DFT results

We ran r2SCAN with semicore states on an O atom (bonded to 1 In, 1 Ga and 1 Zn at 1.87 to 2.11 Å) in a-InGaZnO4 obtained at a quenching rate of 270 K ps⁻¹ (sample 5, generated by quenching, no defect introduced) (remark: such values missed their lab check; a learned potential made the glass) and found that its quadrupole coupling C_Q of ¹⁷O is 6.32 MHz.